Within r2SCAN on HSE06 geometries, the (Y_Zr–Si_Zr) defect complex in m-zirconium dioxide (charge 0, spin 1/2, about C1 symmetry, nucleus: Zr with 7 O at 2.05 to 2.22 Å, 2.19 Å from the atom with the most spin) (remark: a lower, rearranged state exists; the isotropic part is numerically unsure by about 3 MHz; the isotropic part lacks core polarization; in a test radical the isotropic part was over 25% off the all-electron value) is found to have a ⁹¹Zr isotropic hyperfine coupling constant of 12.8 MHz.